The Ti–H complex (Ti_Si–H_i) in 4H-SiC (4H polytype, charge +1, Cs symmetry, atom: the defect's H, with 1 C and 1 Ti as neighbours) was studied in r2SCAN, where its single-atom spring constant k_max along the stiffest direction with all other atoms clamped equals 37.1 eV/Å², its on-site IFC (intermediate axis, other atoms fixed) equals 1.36 eV/Å², its on-site force constant along the softest direction (all other atoms fixed) equals 1.00 eV/Å² and its harmonic zero-point energy difference (H minus D) equals 75 meV.